Simulation summary

Within r²SCAN (on a learned potential's structures, which DFT didn't relax again where its forces were small, with any size correction from that potential's own relaxations), MgIn2GeN4 (I-42m) is found to have an interstitial Cu migration barrier along the lowest-energy path of 1.10 eV. Al2SiO5 (Pnnm) (ion: Cu, by: interstitial, directions: 1) was studied in r²SCAN (on a learned potential's structures, which DFT didn't relax again where its forces were small, with any size correction from that potential's own relaxations), where its interstitial Cu migration barrier along the lowest-energy path equals 3.49 eV. monoclinic Y₂Mo₃O₁₂ (yttrium molybdate) (C2/c) (ion: Cu, by: interstitial, directions: 1) was studied in r²SCAN (on a learned potential's structures, which DFT didn't relax again where its forces were small, with any size correction from that potential's own relaxations), where its interstitial Cu migration barrier along the lowest-energy path equals 2.57 eV. Within r²SCAN (on a learned potential's structures, which DFT didn't relax again where its forces were small, with any size correction from that potential's own relaxations), tetragonal Hf₃GeO₈ (I-42m) (ion: Cu, by: interstitial, directions: 1) is found to have an interstitial Cu migration barrier along the lowest-energy path of 1.14 eV. rhombohedral praseodymium aluminate (ion: Cu, by: interstitial, directions: 1) was studied in r²SCAN (on a learned potential's structures, which DFT didn't relax again where its forces were small, with any size correction from that potential's own relaxations), where its interstitial Cu migration barrier along the lowest-energy path equals 1.28 eV. HfGeO4 (I41/a) (ion: Cu, by: interstitial, directions: 1) was studied in r²SCAN (on a learned potential's structures, which DFT didn't relax again where its forces were small, with any size correction from that potential's own relaxations) (remark: here with no correction for the supercell's size), where its interstitial Cu migration barrier along the lowest-energy path equals 0.77 eV. Within r²SCAN (on a learned potential's structures, which DFT didn't relax again where its forces were small, with any size correction from that potential's own relaxations), trigonal Mg₉In₂O₁₂ (P-3m1) is found to have an interstitial Cu migration barrier along the lowest-energy path of 1.48 eV. Within r²SCAN+U (on a learned potential's structures, which DFT didn't relax again where its forces were small, with any size correction from that potential's own relaxations), triclinic Ni₇Al₂O₁₀ (P-1) (ion: Cu, by: interstitial, directions: 1) is found to have an interstitial Cu migration barrier along the lowest-energy path of 3.80 eV. orthorhombic MgTi₄C₂N₃ (Immm) (ion: Cu, by: interstitial, directions: 1) was studied in r²SCAN (on a learned potential's structures, which DFT didn't relax again where its forces were small, with any size correction from that potential's own relaxations), where its interstitial Cu migration barrier along the lowest-energy path equals 1.13 eV. Within r²SCAN (on a learned potential's structures, which DFT didn't relax again where its forces were small, with any size correction from that potential's own relaxations), rhombohedral ordered Ga₁.₅Al₀.₅O₃ (R3) is found to have an interstitial Cu migration barrier along the lowest-energy path of 1.17 eV. tetragonal CeThO₄ (I4₁/amd) (ion: Cu, by: interstitial, directions: 1) was studied in r²SCAN (on a learned potential's structures, which DFT didn't relax again where its forces were small, with any size correction from that potential's own relaxations), where its interstitial Cu migration barrier along the lowest-energy path equals 1.88 eV. Within r²SCAN (on a learned potential's structures, which DFT didn't relax again where its forces were small, with any size correction from that potential's own relaxations), monoclinic Pr₂Ti₃O₉ (C2) (remark: here with no correction for the supercell's size) is found to have an interstitial Cu migration barrier along the lowest-energy path of 0.39 eV.